Relaxed structures from a DFT study of an adlayer of iPr-dad on Ni/Si-terminated NiSi(010) (axes b < a < c)

They can include metastable forms and reference structures, such as a clean host or a free molecule. Learned potentials proposed many of the starting structures, and made any amorphous part.

A slab (C48H96N12Ni60Si60), relaxed in rev-vdW-DF2 with the first 48 atoms held:
276
Lattice="15.2252 0 0 -4.7476 11.3801 0 0 0 27.5" pbc="T T F"
Ni 6.304 1.151 6
Ni 13.917 1.151 6
Ni 0.941 2.584 6
Ni 8.554 2.584 6
Si 3.21 2.788 6
Si 10.822 2.788 6
Si -1.292 3.429 6
Si 6.32 3.429 6
Ni 2.184 4.944 6
Ni 9.797 4.944 6
Ni 4.434 6.378 6
Ni 12.046 6.378 6
Si -0.91 6.582 6
Si 6.702 6.582 6
Si 2.2 7.222 6
Si 9.813 7.222 6
Ni -1.936 8.738 6
Ni 5.677 8.738 6
Ni 0.314 10.171 6
Ni 7.926 10.171 6
Si 2.582 10.375 6
Si 10.195 10.375 6
Si -1.92 11.015 6
Si 5.693 11.015 6
Si 4.785 0.365 7.682
Si 12.397 0.365 7.682
Si 0.283 1.005 7.682
Si 7.895 1.005 7.682
Ni 2.552 1.209 7.682
Ni 10.164 1.209 7.682
Ni 4.801 2.643 7.682
Ni 12.414 2.643 7.682
Si 0.665 4.158 7.682
Si 8.277 4.158 7.682
Si 3.775 4.798 7.682
Si 11.388 4.798 7.682
Ni -1.569 5.003 7.682
Ni 6.044 5.003 7.682
Ni 0.681 6.436 7.682
Ni 8.294 6.436 7.682
Si 4.157 7.952 7.682
Si 11.77 7.952 7.682
Si -0.345 8.592 7.682
Si 7.268 8.592 7.682
Ni 1.924 8.796 7.682
Ni 9.537 8.796 7.682
Ni -3.439 10.229 7.682
Ni 4.174 10.229 7.682
Si 10.755 2.83 9.274
Si -1.216 3.408 9.275
Ni 12.041 6.392 9.322
Si -0.937 6.631 9.296
Si 2.189 7.167 9.312
Ni 5.684 8.742 9.339
Ni 7.93 10.146 9.34
Ni 0.279 10.162 9.304
Si 2.545 10.422 9.302
Si 5.7 11.022 9.331
Ni 13.979 1.112 9.39
Ni 6.277 1.156 9.393
Ni 0.956 2.582 9.354
Ni 8.52 2.584 9.363
Si 3.232 2.69 9.416
Si 6.279 3.435 9.389
Ni 2.198 4.899 9.388
Ni 9.767 4.966 9.373
Ni 4.431 6.344 9.39
Si 6.702 6.549 9.375
Si 9.801 7.264 9.412
Ni -1.968 8.726 9.402
Si 10.196 10.334 9.384
Si -1.969 11.039 9.457
Ni 12.441 2.675 10.796
Si 12.341 0.406 10.919
Si 11.467 4.84 10.937
Si 4.13 8.069 10.914
Ni 1.855 8.835 10.894
Si 4.721 0.325 10.986
Si 7.918 1.014 11.022
Ni 10.187 1.239 11.018
Si 0.633 4.149 11.028
Si 8.193 4.161 11.027
Si 3.844 4.625 11.026
Ni -1.54 5.033 10.961
Ni 0.587 6.442 10.99
Si 7.321 8.539 11.021
Ni -3.451 10.186 11.018
Ni 4.134 10.304 10.992
Si 0.789 1.008 11.075
Ni 8.296 6.447 11.069
Si 11.749 7.892 11.106
Si -0.386 8.664 11.093
Ni 4.8 2.574 11.153
Ni 6.078 4.951 11.155
Ni 9.599 8.736 11.246
Ni 14.038 1.144 12.139
Ni 2.851 0.635 12.235
Si 2.306 7.063 12.242
Ni 4.425 6.388 12.306
Ni 2.185 4.833 12.441
Ni 9.811 4.845 12.357
Ni 7.905 10.212 12.416
Ni 6.289 0.972 12.504
Ni 8.592 2.571 12.528
Si 10.954 2.922 12.506
Si -1.34 3.346 12.504
Ni 5.625 8.757 12.494
Ni 0.936 2.606 12.643
Si -1.026 6.639 12.641
Ni -2.011 8.803 12.63
Si 2.463 10.27 12.631
Si 5.722 11.043 12.599
Ni 11.923 6.317 12.741
Si 6.634 6.688 12.67
Ni 0.066 10.292 12.727
Si 10.2 10.514 12.693
Si 6.391 3.247 12.79
Si 9.702 7.023 12.899
Si 3.321 2.786 12.982
H 0.444 8.282 13.753
N 12.519 3.539 13.851
H 13.508 1.01 14.14
N 3.014 9.298 14.051
C 12.071 4.859 14.196
C 4.284 8.772 14.211
Si -2.031 10.563 14.189
H 8.019 10.629 14.25
H 8.488 1.78 14.254
H 2.374 5.346 14.306
N -0.917 5.944 14.268
H 8.076 8.809 14.283
N 5.372 10.967 14.31
H 1 1.095 14.359
C 7.427 6.403 14.434
C 5.427 9.543 14.365
N 4.197 3.113 14.539
H 7.337 5.303 14.476
C -2.314 5.928 14.529
N 8.849 6.766 14.479
H 0.584 9.966 14.461
N 10.489 10.638 14.48
C 5.631 3.442 14.619
H 4.111 5.666 14.597
H 4.315 7.763 14.637
C 0.716 8.864 14.641
H 11.806 1.057 14.686
H 9.35 4.221 14.726
H 11.122 4.825 14.709
C 8.271 9.726 14.842
C 12.826 1.358 14.942
H 10.15 2.19 14.865
H 2.335 7.536 14.872
H 6.236 9.062 14.894
C 1.043 0.15 14.953
H 0.631 3.864 14.957
H 5.739 4.486 14.96
H 0.913 6.417 15.045
C 2.14 8.616 15.007
C 9.208 1.687 15.104
C 12.981 2.828 15.115
C 3.185 5.288 15.059
H -1.168 3.019 15.157
H -2.696 6.638 15.261
H 10.097 8.739 15.306
C 9.444 0.243 15.424
H 6.361 1.493 15.444
C 0.015 5.91 15.401
H 0.004 8.612 15.42
C 9.694 9.765 15.363
H 2.404 3.329 15.513
C 3.367 3.857 15.53
H 10.584 6.415 15.566
H 3.714 11.129 15.557
C 6.299 2.581 15.684
C 9.267 4.685 15.723
C 9.516 6.184 15.675
C 6.738 6.949 15.658
H -3.202 8.249 15.668
H 7.572 9.79 15.682
C 0.381 4.502 15.819
H 13.129 0.85 15.861
H 3.488 1.4 15.9
H 8.752 2.211 15.939
H 2.916 5.971 15.878
H 0.502 11.015 15.916
H 7.144 7.911 15.997
H 8.26 4.474 16.108
N -1.401 10.166 16.056
C 1.02 0.528 16.411
C 12.384 3.297 16.438
H -0.43 4.045 16.389
H 9.974 4.222 16.417
N 5.881 6.31 16.355
H 1.23 4.543 16.505
C 2.512 8.932 16.451
H 11.348 2.965 16.563
H 12.425 4.383 16.594
H -0.739 7.621 16.599
H 3.57 8.707 16.622
C 10.231 0.125 16.746
C -0.467 6.569 16.689
C -2.972 8.408 16.737
H 2.351 9.99 16.691
C -0.319 10.987 16.65
C 3.929 1.011 16.823
N 6.7 3.059 16.802
C 9.584 10.136 16.839
H 6.109 10.609 16.765
H 10.9 0.981 16.896
N 0.45 1.552 16.931
C 3.829 3.974 16.99
H 4.861 4.322 17.029
C -2.067 9.463 16.98
H 9.195 11.146 16.974
H 4.776 1.644 17.064
H -1.349 6.045 17.082
C 9.122 6.666 17.081
H 1.921 8.312 17.141
H -3.201 11.217 17.086
H 12.981 2.82 17.229
H 9.196 7.743 17.221
H 5.437 8.96 17.154
H 8.853 9.457 17.297
H 8.127 6.315 17.356
H 0.333 6.485 17.443
H 10.513 10.031 17.399
H 7.351 1.16 17.515
H 3.207 4.744 17.47
H 9.545 0.075 17.606
H 3.72 3.075 17.592
H 4.318 6.756 17.616
C 5.42 6.847 17.647
N 11.779 7.539 17.581
H 3.208 1.069 17.65
H 9.38 2.664 17.695
H 9.839 6.205 17.773
C 7.219 2.207 17.876
C 5.763 8.297 17.959
H 0.39 9.406 18.029
H -1.771 9.606 18.016
C 0.234 10.491 17.994
H 6.845 8.44 18.114
H 1.201 10.977 18.177
C 0.57 1.648 18.405
C 8.558 2.74 18.411
H 1.715 3.508 18.366
H 5.864 4.898 18.53
H -0.031 3.727 18.634
H 1.418 1.014 18.748
H 13.632 1.632 18.73
H 8.443 3.798 18.689
H 5.23 1.958 18.85
C 5.91 5.955 18.8
H -0.423 10.777 18.831
C 0.834 3.084 18.856
H 5.253 8.611 18.883
H 14.402 0.054 19.026
C 11.896 7.618 19.038
C 14.534 1.136 19.119
C 6.268 2.202 19.092
H 6.952 6.194 19.063
H -1.58 6.318 19.231
H 8.845 2.171 19.308
H -1.176 8.049 19.296
H 11.248 6.798 19.405
H 10.283 9.047 19.383
H -3.328 9.801 19.409
H 6.281 3.185 19.582
C -1.926 7.298 19.584
H 5.29 6.128 19.693
C 11.331 8.896 19.678
H 6.63 1.46 19.82
H 1.003 3.101 19.944
H 14.609 1.374 20.191
H -1.969 7.266 20.684
H 11.36 8.798 20.774

A slab (C48H96N12Ni60Si60), relaxed in rev-vdW-DF2 with the first 48 atoms held:
276
Lattice="15.2252 0 0 -4.7476 11.3801 0 0 0 27.5" pbc="T T F"
Ni 6.304 1.151 6
Ni 13.917 1.151 6
Ni 0.941 2.584 6
Ni 8.554 2.584 6
Si 3.21 2.788 6
Si 10.822 2.788 6
Si -1.292 3.429 6
Si 6.32 3.429 6
Ni 2.184 4.944 6
Ni 9.797 4.944 6
Ni 4.434 6.378 6
Ni 12.046 6.378 6
Si -0.91 6.582 6
Si 6.702 6.582 6
Si 2.2 7.222 6
Si 9.813 7.222 6
Ni -1.936 8.738 6
Ni 5.677 8.738 6
Ni 0.314 10.171 6
Ni 7.926 10.171 6
Si 2.582 10.375 6
Si 10.195 10.375 6
Si -1.92 11.015 6
Si 5.693 11.015 6
Si 4.785 0.365 7.682
Si 12.397 0.365 7.682
Si 0.283 1.005 7.682
Si 7.895 1.005 7.682
Ni 2.552 1.209 7.682
Ni 10.164 1.209 7.682
Ni 4.801 2.643 7.682
Ni 12.414 2.643 7.682
Si 0.665 4.158 7.682
Si 8.277 4.158 7.682
Si 3.775 4.798 7.682
Si 11.388 4.798 7.682
Ni -1.569 5.003 7.682
Ni 6.044 5.003 7.682
Ni 0.681 6.436 7.682
Ni 8.294 6.436 7.682
Si 4.157 7.952 7.682
Si 11.77 7.952 7.682
Si -0.345 8.592 7.682
Si 7.268 8.592 7.682
Ni 1.924 8.796 7.682
Ni 9.537 8.796 7.682
Ni -3.439 10.229 7.682
Ni 4.174 10.229 7.682
Si -1.257 3.345 9.245
Si -1.008 6.641 9.23
Ni 13.94 1.1 9.345
Si 10.779 2.785 9.326
Ni 9.756 4.963 9.348
Ni 11.972 6.401 9.339
Si 2.274 7.171 9.276
Ni 5.69 8.76 9.321
Si 2.608 10.425 9.342
Ni 6.302 1.163 9.384
Ni 0.956 2.509 9.362
Ni 8.536 2.595 9.397
Si 3.227 2.69 9.404
Si 6.3 3.445 9.391
Ni 2.206 4.874 9.369
Ni 4.482 6.349 9.369
Si 6.738 6.56 9.396
Si 9.754 7.247 9.379
Ni -2.001 8.76 9.402
Ni 0.308 10.198 9.364
Ni 7.922 10.172 9.412
Si 5.682 11.043 9.377
Si 10.254 10.331 9.489
Si -2.018 11.04 9.467
Ni -1.635 4.956 10.812
Ni 0.648 6.369 10.76
Ni 12.432 2.68 10.934
Si 0.535 4.114 10.909
Si 4.191 8.041 10.934
Si -0.249 8.518 10.87
Ni 1.99 8.822 10.896
Si 4.747 0.372 11.027
Si 12.391 0.449 10.985
Si 7.953 1.001 11.025
Si 3.877 4.671 10.958
Si 11.353 4.836 10.964
Si 11.625 8.032 11.049
Ni 9.516 8.8 11.05
Si 0.311 0.962 11.077
Ni 10.221 1.236 11.143
Ni 4.821 2.596 11.125
Si 8.226 4.212 11.051
Ni 8.281 6.524 11.132
Si 7.217 8.56 11.075
Ni 4.184 10.3 11.119
Ni 6.091 4.949 11.17
Ni 2.586 1.146 11.313
Ni -3.529 10.291 11.605
Ni 2.124 4.87 12.243
Si 2.259 7.074 12.237
Si -0.951 6.489 12.317
Ni 4.369 6.348 12.358
Ni -1.851 8.577 12.369
Ni 0.39 10.041 12.367
Ni 7.976 10.236 12.435
Ni 6.356 0.892 12.53
Ni 8.54 2.583 12.528
Ni 0.837 2.653 12.531
Ni 9.735 4.977 12.494
Ni 13.899 1.172 12.584
Si 10.853 3.024 12.563
Ni 11.978 6.412 12.571
Ni 5.547 8.677 12.646
Si -1.35 3.596 12.695
Si 6.591 6.636 12.719
Si 5.778 10.968 12.732
Si 3.223 2.91 12.8
Si 6.309 3.175 12.815
Si 2.601 10.146 12.826
Si -1.617 10.817 12.919
Si 9.768 7.149 13.055
N -0.842 5.348 13.796
Si -4.203 10.133 13.768
N 12.238 3.776 13.897
C 8.655 9.264 14.05
C 12 5.168 14.08
H 12.038 1.391 14.235
C -2.075 5.957 14.228
H 1.074 4.882 14.304
H 0.07 7.603 14.28
H 7.852 8.583 14.28
N 9.985 8.692 14.325
C 8.53 10.647 14.312
N 9.76 11.349 14.296
H 0.591 2.686 14.363
N 3.971 3.04 14.442
H 3.433 5.667 14.402
N 8.801 6.119 14.426
C 4.39 8.728 14.413
N 3.143 9.394 14.367
H 9.154 1.765 14.506
C 7.333 6.193 14.478
H 1.727 7.059 14.522
C 5.61 9.428 14.497
N 5.603 10.859 14.496
H 7.83 0.656 14.589
C 5.392 3.444 14.579
H 9.775 3.589 14.644
H 6.943 5.172 14.594
H 1.592 1.227 14.713
H 11.151 5.375 14.696
N -1.775 10.817 14.7
H 13.925 1.786 14.816
H 5.42 4.516 14.808
C 0.262 5.473 14.77
H 4.382 7.71 14.81
H -1.976 6.796 14.915
C 0.699 6.92 14.879
H 7.681 11.05 14.854
H 2.097 3.63 15.014
H 6.421 8.946 15.04
H 0.254 10.682 14.993
C 0.745 1.829 15.068
H 8.075 3.724 15.067
C 8.65 1.07 15.191
C 14.656 1.106 15.239
C 11.805 1.867 15.199
H 10.731 2.015 15.244
C -2.979 10.211 15.244
C 12.451 3.205 15.276
H 1.32 9.058 15.263
H 13.539 3.164 15.371
C 3.1 3.773 15.414
C 9.089 3.927 15.424
C 3.377 5.253 15.427
H -2.806 9.136 15.372
H 6.076 1.621 15.56
C 2.321 9.302 15.621
C -0.643 10.646 15.634
C 4.814 11.342 15.629
C 9.275 5.387 15.665
C 6.861 6.934 15.72
H 11.731 7.064 15.654
H 9.214 7.484 15.734
H -0.983 8.496 15.665
C 5.984 2.7 15.753
H 10.326 5.62 15.782
C 9.945 8.277 15.812
H 4.176 10.494 15.83
H 0.656 7.244 15.918
H 6.615 0.043 15.964
H 12.084 1.206 16.007
H 4.03 1.346 16.039
H 8.231 1.629 16.029
H 1.041 2.292 16.014
H 4.305 5.5 15.96
H 2.547 5.729 15.951
H 7.435 7.838 15.971
H -0.29 3.903 16.232
C -0.065 4.971 16.176
H 3.153 7.333 16.195
H 9.231 3.333 16.329
C 11.189 7.627 16.409
C -0.729 9.295 16.366
N 5.977 6.506 16.534
C 2.167 10.537 16.512
C 4.152 0.428 16.613
H 1.598 0.538 16.596
C 12.026 3.944 16.555
H 12.325 4.996 16.585
H -0.91 5.536 16.598
C 2.798 8.262 16.622
H 8.249 9.415 16.61
C -3.221 10.828 16.604
C 14.266 1.025 16.736
H 9.797 10.26 16.679
H 10.96 3.868 16.771
H 0.797 5.159 16.829
C 9.331 9.291 16.756
H 13.379 0.42 16.944
N 6.262 3.218 16.893
C 3.069 3.362 16.898
H -3.373 8.325 16.919
H 0.21 9.03 16.852
C 10.278 0.13 16.998
H 14.039 2.056 17.045
H 6.428 10.872 17.047
H 2.732 2.342 17.094
C 8.745 5.646 17.09
H 3.05 10.762 17.114
H 5.085 0.475 17.169
H 10.859 6.927 17.191
H 3.606 8.688 17.227
H -1.483 9.306 17.158
H 1.391 10.305 17.246
H 10.558 1.156 17.265
H 7.77 5.18 17.256
H 1.979 8.028 17.321
H 3.367 0.373 17.366
H -0.163 0.688 17.395
H 12.551 3.444 17.385
H 4.047 3.517 17.36
H 2.367 4.037 17.413
H 8.707 6.692 17.39
H 5.287 8.243 17.468
H 6.787 1.304 17.684
N -3.301 10.213 17.724
H 9.471 5.157 17.763
C 5.675 7.254 17.773
H 9.509 8.945 17.784
H 4.854 11.158 17.795
C 6.644 2.346 18.019
H 8.808 2.76 18.033
H 3.729 6.246 17.955
H 7.631 8.141 18.297
C 4.608 6.488 18.559
H 4.585 1.977 18.721
C 7.94 2.792 18.702
C 6.832 7.543 18.743
H 1.515 0.692 18.761
H 5.039 5.537 18.908
C -3.296 10.977 18.965
C 5.542 2.361 19.09
H 7.842 3.814 19.095
H 7.259 6.617 19.152
H 9.748 11.005 19.239
H -1.129 10.76 19.252
H 4.282 7.065 19.438
H 8.149 2.117 19.547
H 5.383 3.387 19.456
H 6.425 8.124 19.585
C -2.068 10.563 19.788
C 10.657 10.694 19.772
H 5.855 1.738 19.942
H -2.117 9.486 20.009
H 10.58 9.616 19.98
H -2.044 11.116 20.738
H -4.534 11.231 20.731
